Compound, Space group, System, Method, Remark, Result
(110) LiRh2As surface, "Fm-3m, no. 225", t_film = 6.2 Å, BLYP, -, surface energy γ 0.67 J m-2
(100) SnSi4C3Ge2 surface, "I-4m2, no. 119", t_film = 6.9 Å, r²SCAN, doubtful: it includes the strain energy of another functional's geometry, surface energy γ 1.29 J m-2
Al4BAs4Sb, "Cm, no. 8", -, PBE+D4, -, calculated widest band gap in the vicinity of the Fermi level 0.255 eV; calculated ε(lowest unoccupied) − ε(highest occupied) 0.255 eV
Ag4AuCuSn6, "R-3, no. 148", -, r²SCAN, -, mass density 8.705 g/cm^3; mean nearest-neighbor separation 2.751 Å; a 7.501 Å; c-axis length 16.49 Å; Au–neighbour distance averaged over the 8 closest atoms 2.871 Å; Ag–neighbour distance averaged over the 8 closest atoms 2.836 Å
(111) L12 PtNi3 surface, "Pm-3m, no. 221", t_film = 6.2 Å, PBEsol, -, mean nearest-neighbor separation 2.502 Å; film thickness measured between the outermost atomic centers 4.151 Å; shortest interatomic distance 2.487 Å
SnSi5C6, "Pm, no. 6", "Al-for-Si substitution (site 1 of 5), 1-in-10 replacement", PET-OMat-S (machine-learned potential), -, energy of substitution 1.16 eV
Rh3Se8, "R-3, no. 148", -, revPBE, doubtful: it includes the strain energy of another functional's geometry, formation enthalpy -0.26 eV/atom
(100) ZrTa4C5 surface, "C2/m, no. 12", t_film = 18.3 Å, PBEsol, -, mean nearest-neighbor separation 2.156 Å; film thickness measured between the outermost atomic centers 17.13 Å; shortest interatomic distance 2.005 Å
(11-20) NiAl7 surface, "P-6m2, no. 187", t_film = 4.2 Å, PBE, doubtful: it includes the strain energy of another functional's geometry, surface energy γ 1.11 J m-2
RhO2, "P42/mnm, no. 136", -, PBEsol, -, DOS within ~0.2 eV of EF 0.601 states/eV per atom
Ga3P2N, "Cmc21, no. 36", -, MACE-MPA-0 (machine-learned potential), -, atomic volume 17.3 Å3/atom
Pb6SSe5, "C2/m, no. 12", -, PBE, -, calculated widest band gap in the vicinity of the Fermi level 0.449 eV; calculated ε(lowest unoccupied) − ε(highest occupied) 0.449 eV